Simulation summary

## Pb$_6$Te$_2$SeS$_3$ [C2/m]
PET-OMAD-S (machine-learned potential) results
bulk modulus B: 47 GPa

## Ba3Sr3PbSnO2 [P-4m2]
SevenNet-0+D3(BJ) (machine-learned potential) results
bulk modulus B: 43 GPa

## TiNi3Al2 [P-3m1]
PET-OMat-S (machine-learned potential) results
bulk modulus B: 159 GPa

## Cd$_2$Al$_2$Mg$_3$ [Cm]
PET-OMat-S (machine-learned potential) results
bulk modulus B: 50 GPa

## MnCdSe$_2$ [R3m]
GGA-PBE results
bulk modulus B: 47 GPa

## ZnHg3Te4 [P-43m]
PBEsol+D3(BJ)-ATM results
bulk modulus B: 49 GPa

## AlIn$_6$P$_5$As$_2$ [R3m]
PET-OMAD-S (machine-learned potential) results
bulk modulus B: 63 GPa

## NiMo [P4/nmm]
EAM (force field) results
remark: doubtful: it relaxed to a cell whose proportions differ from the given one's by over 8%
bulk modulus B: 155 GPa

## B2 AuMg
GGA-PBEsol results
bulk modulus B: 94 GPa

## ScHfZr2N [Cmc21]
PET-OMat-S (machine-learned potential) results
bulk modulus B: 103 GPa

## ScInO3 [R3c]
GGA-PBE results
bulk modulus B: 162 GPa

## Al$_3$P$_2$As [P3m1]
GGA-PBEsol results
bulk modulus B: 82 GPa

## ordered Sn$_{0.125}$Ge$_{0.375}$Si$_{0.5}$C [R3m]
PET-OMat-S (machine-learned potential) results
bulk modulus B: 174 GPa

## BiCsO$_3$ [Pm$\bar{3}$m]
MACE-MPA-0 (machine-learned potential) results
bulk modulus B: 63 GPa

## In$_6$Sb$_2$AsP$_3$ [P31m]
SevenNet-0 (machine-learned potential) results
bulk modulus B: 41 GPa

## diamond cubic Si [Fd$\bar{3}$m]
DFT-LDA results
bulk modulus B: 97 GPa
experiment: bulk modulus = 98 GPa (isothermal)

## Nb$_2$BaO$_6$ [P$\bar{3}$1m]
MACE-MPA-0 (machine-learned potential) results
bulk modulus B: 82 GPa

## Pb$_3$SnCs$_4$I$_{12}$ [I4/m]
PET-MAD-S 1.6 (machine-learned potential) results
bulk modulus B: 16 GPa

## Sc$_3$HfN$_4$ [Pm$\bar{3}$m]
PET-MAD-S 1.6 (machine-learned potential) results
bulk modulus B: 223 GPa

## Si$_4$Ge$_3$C [P$\bar{4}$3m]
GGA-PBEsol results
bulk modulus B: 95 GPa

## In$_3$Al$_3$P$_4$As$_2$ [Cm]
PET-MAD-S 1.6+D3(BJ) (machine-learned potential) results
bulk modulus B: 70 GPa

## Pt$_3$NiY$_4$Sb$_4$ [P$\bar{4}$3m]
SevenNet-l3i5 (machine-learned potential) results
bulk modulus B: 96 GPa

## CdAgAsS$_3$ [Cc]
PET-OMat-S (machine-learned potential) results
bulk modulus B: 27 GPa

## Bi$_3$Fe$_4$V$_4$As [P$\bar{4}$3m]
GGA-PBEsol results
bulk modulus B: 166 GPa